DFT results

orthorhombic In<sub>4</sub>PAsSb<sub>2</sub> (space group Pmm2, No. 25) | DFT-HSE06 (remark: doubtful: it includes the strain energy of another functional's geometry) | configurational energy (P-4m2 ordering taken as zero) -5.861 meV atom⁻¹
orthorhombic Cd<sub>4</sub>S<sub>2</sub>SeTe (space group Pmm2, No. 25) | DFT-r2SCAN | configurational energy (P-4m2 ordering taken as zero) -3.212 meV atom⁻¹